Computed values

formula & system & functional & remark & result \\
\hline
the reaction CH3C(CH)CH3* → CH3C(C)CH3* + H* on Ru(10-15) & - & harmonic transition-state theory on r²SCAN+rVV10//rev-vdW-DF2 & the same calculation in rev-vdW-DF2 missed its lab check on barriers & log10 of the forward rate coefficient in s⁻¹ at 200 °C 10.7; log10 of the forward rate coefficient in s⁻¹ at 300 °C 11.1; log10 of the forward rate coefficient in s⁻¹ at 400 °C 11.4; lg(k_rev/s⁻¹) at 300 °C, site-normalised, unit coverages 4.1 \\
CH₂CHCHCO* + O* -> CHCHCHCO* + OH* on Rh (211) & - & harmonic transition-state theory on RPBE//rev-vdW-DF2 & - & log10 of the forward rate constant in s⁻¹ at 200 °C, per site at unit coverages -3.2; log10 of the forward rate constant in s⁻¹ at 300 °C, per site at unit coverages -0.5; log10 of the forward rate constant in s⁻¹ at 400 °C, per site at unit coverages 1.4; lg(k_rev/s⁻¹) at 300 °C, site-normalised, unit coverages -0.7 \\
reaction Al(Cp)* → Al* + (Cp)* on Al-terminated θ-CuAl2(001) & - & harmonic transition-state theory on optB88-vdW//rev-vdW-DF2 & the same calculation in rev-vdW-DF2 missed its lab check on barriers; no saddle was found on the path & log10 of the forward rate coefficient in s⁻¹ at 200 °C 6.3; log10 of the forward rate coefficient in s⁻¹ at 300 °C 7.4; log10 of the forward rate coefficient in s⁻¹ at 400 °C 8.1; lg(k_rev/s⁻¹) at 300 °C, site-normalised, unit coverages 4.2; log10 of the reactive sticking coefficient at 300 °C 0.0 \\
the reaction AlH2F* → AlH2* + F* on Mo(110) & - & harmonic transition-state theory on r²SCAN+rVV10//rev-vdW-DF2 & the same calculation in rev-vdW-DF2 missed its lab check on barriers & log10 of the forward rate coefficient in s⁻¹ at 200 °C 1.3; log10 of the forward rate coefficient in s⁻¹ at 300 °C 3.3; log10 of the forward rate coefficient in s⁻¹ at 400 °C 4.7; lg(k_rev/s⁻¹) at 300 °C, site-normalised, unit coverages 9.7; log10 of the reactive sticking coefficient at 300 °C 0.0 \\
dissociation step *CNC(CH₂)NC → *CH₂CNC + *CN on the (0001) facet of Co & - & harmonic transition-state theory on rev-vdW-DF2 & this method missed its lab check on barriers & log10 of the forward rate coefficient in s⁻¹ at 200 °C 0.7; log10 of the forward rate coefficient in s⁻¹ at 300 °C 2.7; log10 of the forward rate coefficient in s⁻¹ at 400 °C 4.1; lg(k_rev/s⁻¹) at 300 °C, site-normalised, unit coverages 4.7 \\
reaction Ir(acac)(CO)* → Ir(acac)* + CO* on Al/Ir-terminated IrAl(110) & acac: acetylacetonate & harmonic transition-state theory on optB88-vdW//rev-vdW-DF2 & the same calculation in rev-vdW-DF2 missed its lab check on barriers; the barrier may be far too high, as the path may not begin at the reactant's lowest pose & log10 of the forward rate coefficient in s⁻¹ at 200 °C 7.3; log10 of the forward rate coefficient in s⁻¹ at 300 °C 8.6; log10 of the forward rate coefficient in s⁻¹ at 400 °C 9.5; lg(k_rev/s⁻¹) at 300 °C, site-normalised, unit coverages 9.1 \\
cleavage of hydrogen from surface-bound CH₃C(C)CH₃, with CH₃C(C)CH₂ and H both staying adsorbed, on Mo₅Si₃(110) terminated by silicon & - & harmonic transition-state theory on optB88-vdW//rev-vdW-DF2 & the same calculation in rev-vdW-DF2 missed its lab check on barriers & log10 of the forward rate coefficient in s⁻¹ at 200 °C 3.7; log10 of the forward rate coefficient in s⁻¹ at 300 °C 5.4; log10 of the forward rate coefficient in s⁻¹ at 400 °C 6.6; lg(k_rev/s⁻¹) at 300 °C, site-normalised, unit coverages 4.9 \\
CH₃CH₂CH₂CH(a) → CH₃CH₂CH₂C(a) + H(a) step on the C49-TiSi₂(021) slab terminated by Si (bulk cell with a < c < b) & - & harmonic transition-state theory on r²SCAN+rVV10//rev-vdW-DF2 & the same calculation in rev-vdW-DF2 missed its lab check on barriers & log10 of the forward rate coefficient in s⁻¹ at 200 °C 6.5; log10 of the forward rate coefficient in s⁻¹ at 300 °C 7.6; log10 of the forward rate coefficient in s⁻¹ at 400 °C 8.4; lg(k_rev/s⁻¹) at 300 °C, site-normalised, unit coverages 2.7 \\
surface step RuF₅* + AlH₃* → AlH₃F* + RuF₄* on the aluminum-terminated (100) face of RuAl & - & harmonic transition-state theory on RPBE//rev-vdW-DF2 & - & log10 of the forward rate constant in s⁻¹ at 200 °C, per site at unit coverages 5.2; log10 of the forward rate constant in s⁻¹ at 300 °C, per site at unit coverages 6.7; log10 of the forward rate constant in s⁻¹ at 400 °C, per site at unit coverages 7.7; lg(k_rev/s⁻¹) at 300 °C, site-normalised, unit coverages -12.2 \\
elementary step CH₂CCH* → CHCCH* + H* on the Si-terminated (011) surface of IrSi (axes b < a < c) & - & harmonic transition-state theory on RPBE//rev-vdW-DF2 & - & log10 of the forward rate coefficient in s⁻¹ at 200 °C 2.7; log10 of the forward rate coefficient in s⁻¹ at 300 °C 4.6; log10 of the forward rate coefficient in s⁻¹ at 400 °C 5.9; lg(k_rev/s⁻¹) at 300 °C, site-normalised, unit coverages 6.0 \\
reaction of adsorbed SiH₄ with adsorbed F to form adsorbed SiH₃ and adsorbed HF on the (110) surface of CsCl-structured RuSi terminated by both Ru and Si & - & harmonic transition-state theory on RPBE//rev-vdW-DF2 & - & log10 of the forward rate constant in s⁻¹ at 200 °C, per site at unit coverages -0.7; log10 of the forward rate constant in s⁻¹ at 300 °C, per site at unit coverages 1.7; log10 of the forward rate constant in s⁻¹ at 400 °C, per site at unit coverages 3.4; lg(k_rev/s⁻¹) at 300 °C, site-normalised, unit coverages 6.2 \\
dissociation of adsorbed Mo(NH₂)Cl₅ into adsorbed Mo(NH)Cl₅ and H on Mo/N-terminated β-Mo₂N(001) & - & harmonic transition-state theory on RPBE//rev-vdW-DF2 & - & log10 of the forward rate coefficient in s⁻¹ at 200 °C -1.3; log10 of the forward rate coefficient in s⁻¹ at 300 °C 1.3; log10 of the forward rate coefficient in s⁻¹ at 400 °C 3.2; lg(k_rev/s⁻¹) at 300 °C, site-normalised, unit coverages 2.0 \\
cleavage of hydrogen from surface-bound CH₂NH₂, with CHNH₂ and H both staying adsorbed, on tetragonal MoSi₂(112) terminated by silicon & - & harmonic transition-state theory on r²SCAN+rVV10//rev-vdW-DF2 & the same calculation in rev-vdW-DF2 missed its lab check on barriers & log10 of the forward rate coefficient in s⁻¹ at 200 °C -2.0; log10 of the forward rate coefficient in s⁻¹ at 300 °C 0.5; log10 of the forward rate coefficient in s⁻¹ at 400 °C 2.3 \\
H transfer from adsorbed NH₃ to the Ni/Si-terminated NiSi(010) surface (unit cell with b < a < c) to give NH₂* and H* & - & harmonic transition-state theory on r²SCAN+rVV10//rev-vdW-DF2 & the same calculation in rev-vdW-DF2 missed its lab check on barriers & log10 of the forward rate coefficient in s⁻¹ at 200 °C 7.9; log10 of the forward rate coefficient in s⁻¹ at 300 °C 8.7; log10 of the forward rate coefficient in s⁻¹ at 400 °C 9.3; lg(k_rev/s⁻¹) at 300 °C, site-normalised, unit coverages 4.7; log10 of the reactive sticking coefficient at 300 °C 0.0 \\
reaction SiN(C(CH3)(NCH3))(CH3)* → Me-amd* + Si* on Si-terminated MnP-type RhSi(011) (axes b < a < c) & Me-amd: N,N'-dimethylacetamidinate & harmonic transition-state theory on RPBE//rev-vdW-DF2 & - & log10 of the forward rate coefficient in s⁻¹ at 200 °C 1.5; log10 of the forward rate coefficient in s⁻¹ at 300 °C 3.4; log10 of the forward rate coefficient in s⁻¹ at 400 °C 4.7; lg(k_rev/s⁻¹) at 300 °C, site-normalised, unit coverages 5.1 \\
reaction TiCpCl2* + AlH(CH3)2Cl* → TiHCpCl2* + Al(CH3)2Cl* on Al-terminated Al3Ti(110) & - & harmonic transition-state theory on rev-vdW-DF2 & this method missed its lab check on barriers; a much lower path may exist & log10 of the forward rate constant in s⁻¹ at 200 °C, per site at unit coverages 0.7; log10 of the forward rate constant in s⁻¹ at 300 °C, per site at unit coverages 2.9; log10 of the forward rate constant in s⁻¹ at 400 °C, per site at unit coverages 4.4 \\
cleavage of oxygen from surface-bound HCHO, with CH₂ and O both staying adsorbed, on TaSi₂(101̄2) terminated by silicon & - & harmonic transition-state theory on rev-vdW-DF2 & this method missed its lab check on barriers; the surface itself rearranges & log10 of the forward rate coefficient in s⁻¹ at 200 °C 5.4; log10 of the forward rate coefficient in s⁻¹ at 300 °C 6.8; log10 of the forward rate coefficient in s⁻¹ at 400 °C 7.8; lg(k_rev/s⁻¹) at 300 °C, site-normalised, unit coverages -5.7; log10 of the reactive sticking coefficient at 300 °C 0.0 \\
CH₂C* → CH₂* + C* on the Ni-terminated δ-Ni₂Si(100) surface (b < a < c) & - & harmonic transition-state theory on optB88-vdW//rev-vdW-DF2 & the same calculation in rev-vdW-DF2 missed its lab check on barriers & log10 of the forward rate coefficient in s⁻¹ at 200 °C -4.6; log10 of the forward rate coefficient in s⁻¹ at 300 °C -1.6; log10 of the forward rate coefficient in s⁻¹ at 400 °C 0.5; lg(k_rev/s⁻¹) at 300 °C, site-normalised, unit coverages 8.3 \\
CH₃NC(CH₃)NCHO* + O* -> CH₃NC(CH₃)NCO* + OH* on Cu (111) & - & harmonic transition-state theory on RPBE//rev-vdW-DF2 & - & log10 of the forward rate constant in s⁻¹ at 200 °C, per site at unit coverages -1.5; log10 of the forward rate constant in s⁻¹ at 300 °C, per site at unit coverages 1.1; log10 of the forward rate constant in s⁻¹ at 400 °C, per site at unit coverages 2.9; lg(k_rev/s⁻¹) at 300 °C, site-normalised, unit coverages 1.6 \\
TaN(101̄1) surface reaction CH₃CH₂CH₃* → CH₃CH₂CH₂* + H* (ε phase, N-terminated slab) & - & harmonic transition-state theory on rev-vdW-DF2 & this method missed its lab check on barriers & log10 of the forward rate coefficient in s⁻¹ at 200 °C 9.4; log10 of the forward rate coefficient in s⁻¹ at 300 °C 9.9; log10 of the forward rate coefficient in s⁻¹ at 400 °C 10.3; lg(k_rev/s⁻¹) at 300 °C, site-normalised, unit coverages 1.8; log10 of the reactive sticking coefficient at 300 °C -0.5 \\
dissociation of adsorbed SiH(CH₃)₂ into adsorbed Si(CH₃)₂ and H on W(110) & - & harmonic transition-state theory on rev-vdW-DF2 & this method missed its lab check on barriers & log10 of the forward rate coefficient in s⁻¹ at 200 °C 12.1; log10 of the forward rate coefficient in s⁻¹ at 300 °C 12.4; log10 of the forward rate coefficient in s⁻¹ at 400 °C 12.5; lg(k_rev/s⁻¹) at 300 °C, site-normalised, unit coverages 10.3 \\
cleavage of hydrogen from surface-bound W(OH)Cl₄, with WOCl₄ and H both staying adsorbed, on tetragonal WSi₂(112) terminated by silicon & - & harmonic transition-state theory on rev-vdW-DF2 & this method missed its lab check on barriers; the surface itself rearranges; only an estimate, as no saddle converged & log10 of the forward rate coefficient in s⁻¹ at 200 °C 5.7; log10 of the forward rate coefficient in s⁻¹ at 300 °C 7.0; log10 of the forward rate coefficient in s⁻¹ at 400 °C 7.9 \\
decomposition of surface-bound Nb(CH₃)₂Cl₂ to surface-bound Nb(CH₃)Cl₂ and CH₃ on silicon-terminated NbSi₂(101̄2) & - & harmonic transition-state theory on rev-vdW-DF2 & this method missed its lab check on barriers; the surface itself rearranges; only an estimate, as no saddle converged & log10 of the forward rate coefficient in s⁻¹ at 200 °C 12.5; log10 of the forward rate coefficient in s⁻¹ at 300 °C 12.6; log10 of the forward rate coefficient in s⁻¹ at 400 °C 12.6; lg(k_rev/s⁻¹) at 300 °C, site-normalised, unit coverages 2.9 \\
CH₃CH₂C(O)CHCHCHCH* + O* -> CH₃CHC(O)CHCHCHCH* + OH* on Ni (111) & - & harmonic transition-state theory on optB88-vdW//rev-vdW-DF2 & the same calculation in rev-vdW-DF2 missed its lab check on barriers; the barrier may be too low, as DFT didn't follow the whole path & log10 of the forward rate constant in s⁻¹ at 200 °C, per site at unit coverages 5.3; log10 of the forward rate constant in s⁻¹ at 300 °C, per site at unit coverages 6.6; log10 of the forward rate constant in s⁻¹ at 400 °C, per site at unit coverages 7.5 \\